Calculated properties

Formula & Case & Method & Remark & Relative energy of the final state (zero: separated neutral dangling bond and HCl gas molecule) [eV] \\
\hline
Si dangling-bond defect of the Si_2O≡Si type near the interface of SiO$_2$ on Si(001) & 1.2 Å into the Si from interface 1, total charge 0, reaction: Si• + HCl → Si-Cl + H & RPBE & one path at one site in one model; the released atom ends up bonded, not free; an end point may not be fully relaxed; the path dips below its end; not checked against measurements & 0.15 \\